Simulation summary

Q: What does HSE06 ΔSCF on r2SCAN+rVV10 geometries give for a Cl atom (bonded to Si of the surface) of reacted MoOCl4 (split into Cl3MoO (on O) and Cl (on Si)) on amorphous SiO2 with 4.1 F per nm² (coverage 0.69 per nm²) (remark: not checked against measurements; one small patch, and a learned potential made the glass; the surface is metastable, as it has a lower form; other products may be lower)?
A: The Cl 2p3/2 binding energy shift relative to Cl bonded to Mo in gas-phase MoOCl4 is 0.23 eV.

Task: estimate the DFT-r2SCAN result for a Zn atom (bonded to 4 O; 3.61 Å from the defect) at interstitial H (charge -1; as H on metal; nearest metals Zn at 1.7 Å, Zn at 1.9 Å, Zn at 2.1 Å, Ga at 2.7 Å and Zn at 2.7 Å) in underdense amorphous InGaZnO4 of density 5.53 g/cm³ (remark: not checked against measurements; a learned potential made the glass; usually not the lowest form at this charge; without the cell's charged background, about 0.2 eV higher per unit of positive charge; with the core hole its sign may differ).
Answer: initial-state zinc 1s core-electron binding energy minus its mean value in the film without defects -0.73 eV and Zn 1s binding energy shift in the initial-state approximation, relative to the same atom without the defect -0.19 eV